| compound | space group | case | theory | remark | result |
|---|---|---|---|---|---|
| HfSiO4 | I41/amd | C on Si's site | r2SCAN with HSE06 band edges | the host's gap may be too narrow | (0/-2) level relative to the valence band maximum 5.43 eV; (0/-2) level's depth below the conduction band minimum 1.81 eV |
| amorphous InGaZnO4 | - | O atom (bonded to 3 In; 3.43 Å from the defect) at an O vacancy holding one H (charge -1; as H on metal; the missing O was bonded to 3 In and 1 Zn; nearest metals Zn at 1.6 Å, In at 2.0 Å, In at 2.3 Å, In at 2.5 Å and Ga at 3.6 Å) | LAK on r2SCAN geometries | such values missed their lab check; a learned potential made the glass; metals trap two of the electrons, and in HSE06 such forms are almost never as stable as charge +1 | C_Q(¹⁷O) 4.40 MHz |
| Co (cobalt) | Fm3̄m | cleavage fracture on (100) planes, cut between atomic planes 1.73 Å apart | r2SCAN on rescaled PBEsol geometries | not checked against measurements | ideal work of separation to form two surfaces relaxed with (1×1) periodicity 4.94 J/m²; sum of the unrelaxed surface energies of the two cleavage faces (γ1 + γ2) 4.98 J/m²; σ_max of the rigid traction–separation curve (estimated at the PBEsol peak position) 34.4 GPa |
| reactant complex of the gas-phase reaction MoO2Br2 + cyclo[NHSiH2NHSiH2] → MoO2(cyclo[NSiH2NHSiH2])Br + HBr | - | singlet; second reactant: a molecular model of a silazane ring of two Si; surface modeled: silicon nitride | PBE0-D3(BJ)//ωB97X-D3(BJ) | not checked against measurements; a structure keeps a stray imaginary mode | enthalpy relative to the separated reactants at 298 K -55.6 kJ/mol |
| adsorbed CH₃ on the (111) surface of copper | - | 0.9 nm² cell | rev-vdW-DF2 | - | work function for an areal density of 8.9 adsorbates per nm² 4.43 eV; average Bader charge per adsorbate at a coverage of 8.9 nm⁻² -0.29 e; work function for an areal density of 10.0 adsorbates per nm² 4.45 eV; average Bader charge per adsorbate at a coverage of 10.0 nm⁻² -0.28 e |
| (101)-oriented α-cristobalite SiO₂ with a starting surface fluorine density of 4.9 atoms/nm² and HF then adsorbed to 1.2 molecules/nm² | - | 1.63 nm² cell | r2SCAN+rVV10 | a rebuilt layer, which a real surface needn't reach | vacuum-referenced VBM of the slab's upper half -7.89 eV; LUMO energy of the top half of the slab with respect to the vacuum level -2.10 eV |
| bare (0001) face of Ru | - | one impact of a neutral 15 eV Ar atom, incident along the normal, aimed at a point 0.1 Å from the highest Ru atom, on a line that passes 0.10 Å from Ru at the top and 1.48 Å from Ru 2.0 Å below the top, slab at 0 K, at the moment of the greatest force on the projectile | PBEsol on r2SCAN geometries | not checked against measurements; one trajectory, not a mean | E_pot relative to the resting slab plus the isolated projectile 10.82 eV |
| Hf₀.₅Zr₀.₅O₂ in the polar orthorhombic Pca2_1 phase | - | (111) film at -1% biaxial strain, one quasi-random Hf16Zr16O64 cell, single domain, axis 1 the long one and 3 along the polarization as counted from fluorite | DFT-LDA | not checked against measurements | second-order elastic constant C11 441 GPa; second-order elastic constant C22 415 GPa; second-order elastic constant C33 388 GPa; second-order elastic constant C23 142 GPa; second-order elastic constant C13 144 GPa; second-order elastic constant C12 186 GPa |